DFT results

r2SCAN ΔSCF on r2SCAN+rVV10 geometries run on amorphous Si2N2O with surface densities of 1.7 NH2, 3.4 OH and 3.4 NH per nm², B atom (bonded to 3 Cl, and to O of the surface) of intact adsorbed BCl3, at a coverage of 0.85/nm² (remark: not checked against measurements; one small patch, and a learned potential made the glass; the surface is metastable, as it has a lower form; a bond of the surface opens) finished: B 1s binding energy shift relative to B bonded to 3 Cl in gas-phase BCl3 = -2.81 eV, B 1s XPS shift due to initial-state effects, relative to B with 3 bonded Cl neighbors in BCl3 vapor = -1.70 eV, final-state contribution to the B 1s core-level shift relative to B bonded to 3 Cl in gas-phase BCl3 = -1.11 eV
PBEsol ΔSCF on r2SCAN+rVV10 geometries run on clean Ru(0001) surface, B atom (bonded to 3 C, and to 3 Ru of the surface) of intact adsorbed BMe3, at a coverage of 0.99/nm² (remark: not checked against measurements) finished: core-level B 1s binding-energy shift (relative to B bonded to 3 C in gaseous BMe3, after adding the adsorbate-free surface's work function) = -2.03 eV
r2SCAN ΔSCF on r2SCAN+rVV10 geometries run on α-cristobalite SiO2(101) with 2.4 OSiMe3 and 2.4 OH per nm², B atom (bonded to 3 H, and to O of the surface) of intact adsorbed BH3, coverage 0.61 per nm² (remark: not checked against measurements; one of several forms of this termination; at best metastable, as a reacted form is lower) finished: B 1s binding energy shift relative to B bonded to 3 H in gas-phase BH3 = -3.83 eV, B 1s XPS shift due to initial-state effects, relative to B with 3 bonded H neighbors in BH3 vapor = -1.61 eV, final-state contribution to the B 1s core-level shift relative to B bonded to 3 H in gas-phase BH3 = -2.22 eV
PBEsol ΔSCF on r2SCAN geometries run on wurtzite BeO, boron replacing beryllium, charge -3, atom: B with 1 O at 1.38 Å and 4 Be at 1.77 to 2.06 Å, part of the defect (remark: such values missed their lab check, which had only other elements) finished: B 1s core-level shift with respect to B_Be in the +1 charge state = -7.86 eV
PBEsol ΔSCF on r2SCAN geometries run on BN [F-43m], C on B's site next to interstitial H, charge -2, atom: B with 3 N at 1.46 to 1.60 Å and 1 C at 1.59 Å, 1.6 Å from the defect (remark: such values missed their lab check, which had only other elements) finished: ΔBE(B 1s) vs. defect-free bulk = -2.79 eV
r2SCAN ΔSCF on r2SCAN+rVV10 geometries run on hydroxylated monoclinic HfO2(001), with 7.6 bridging OH per nm², B atom (bonded to 3 F, and to O of the surface) of intact adsorbed BF3, coverage 0.95 per nm² (remark: not checked against measurements) finished: B 1s binding energy shift relative to B bonded to 3 F in gas-phase BF3 = -3.63 eV, B 1s XPS shift due to initial-state effects, relative to B with 3 bonded F neighbors in BF3 vapor = -1.11 eV, final-state contribution to the B 1s core-level shift relative to B bonded to 3 F in gas-phase BF3 = -2.52 eV
RPBE ΔSCF on r2SCAN+rVV10 geometries run on clean W(110) surface, B atom (in B2H5; bonded to 4 H and B) of the adsorbed product of the step B2H6 → H* + B2H5* (B2H6 dissociates at its B-H bond), at a coverage of 0.88/nm² (remark: not checked against measurements; the product may have lower forms) finished: B 1s binding energy shift with respect to B bound to 4 H and another B in gaseous B2H6 (adsorbate-free surface's work function added) = -3.67 eV
RPBE ΔSCF on r2SCAN+rVV10 geometries run on pristine TiN(100), B atom (in B2H5; bonded to 4 H and B) of the adsorbed product of the step B2H6 → H* + B2H5* (B2H6 dissociates at its B-H bond), at a coverage of 0.86/nm² (remark: not checked against measurements; the product may have lower forms) finished: B 1s binding energy shift with respect to B bound to 4 H and another B in gaseous B2H6 (adsorbate-free surface's work function added) = -4.50 eV
HSE06 ΔSCF on r2SCAN+rVV10 geometries run on bare hexagonal La2O3(0001), B atom (in B2H6; bonded to 3 H, and to O of the surface) of reacted B2H6 (rearranged), coverage 0.83 per nm² (remark: not checked against measurements; other products may be lower; a little less sure, as it converged slowly) finished: B 1s core-level shift with respect to B bound to 4 H and another B in gaseous B2H6 = -2.22 eV
HSE06 ΔSCF on r2SCAN+rVV10 geometries run on β-Si3N4(0001) with 6.0 NH2 and 6.0 NH per nm², B atom (in BClH3N2; bonded to N and Cl, and to N of the surface) of the adsorbed product of the step N-BCl2* + N2H4 → N-BCl(NHNH2)* + HCl (earlier: BCl3 binds at N-H and loses Cl as HCl), coverage 0.67 per nm² (remark: not checked against measurements; the product may have lower forms) finished: B 1s binding energy shift relative to B bonded to 3 Cl in gas-phase BCl3 = -4.89 eV
PBEsol ΔSCF on r2SCAN+rVV10 geometries run on bare 4H-SiC(11-20), B atom (in BCl2; bonded to 2 Cl, and to C of the surface) of reacted BCl3 (split into BCl2 (on C and Si) and Cl (on Si)), coverage 0.93 per nm² (remark: not checked against measurements; other products may be lower; less sure, as electrons probably drifted into a level that the hole pulls down) finished: B 1s binding energy shift relative to B bonded to 3 Cl in gas-phase BCl3 = -3.02 eV